{"formula": "rhombohedral ordered Cd0.5Hg0.5Te", "sg": "R3m", "case": "+4.5% uniaxial strain along [0001], other dimensions held", "xc": "PET-OMat-S (machine-learned potential)", "energy relative to the unstrained cell [meV/atom]": 13.12, "uniaxial stress, positive in tension [GPa]": 2.470}
{"formula": "tetragonal Al1 N2 Y1", "sg": "P-4m2", "xc": "PET-MAD-S 1.6 (machine-learned potential)", "bulk modulus [GPa]": 146}
{"formula": "YSc6N7", "sg": "R-3m", "xc": "PET-OMat-S (machine-learned potential)", "elastic constant C44 [GPa]": 139.2, "Poisson's ratio (Hill average)": 0.195, "longitudinal speed of sound in a polycrystal [km/s]": 9.140, "transverse speed of sound in a polycrystal [km/s]": 5.626, "elastic Debye temperature [K]": 807.8}
{"formula": "LaAu", "sg": "Pm-3m", "xc": "vdW-DF-C09", "density of states within about 0.2 eV of the Fermi level [states/eV per atom]": 0.896, "mean Fermi velocity [10⁵ m/s]": 6.069}
{"formula": "Cs2InScH6", "sg": "Fm-3m", "xc": "DFT (r2SCAN)", "remark": "doubtful: it includes the strain energy of another functional's geometry", "formation energy [eV per atom]": -0.2}
{"formula": "hexagonal C2 Si1 Ti1", "sg": "P63mc", "case": "+3% biaxial strain in the (0001) plane, other dimensions held", "xc": "DFT (PBE)", "mean electron effective mass [electron masses]": 0.44}
{"formula": "Ga2PAs", "sg": "R3m", "case": "R3m order with 12% unlike pairs", "xc": "PBEsol+D3(BJ)", "remark": "doubtful: it includes the strain energy of another functional's geometry", "energy relative to the R3m order with 25% unlike pairs [meV/atom]": 0.019}
{"formula": "InCu7O4", "sg": "C2/m", "case": "+2.25% biaxial strain in the (001) plane", "xc": "PBE+U", "computed band gap [eV]": 0.8}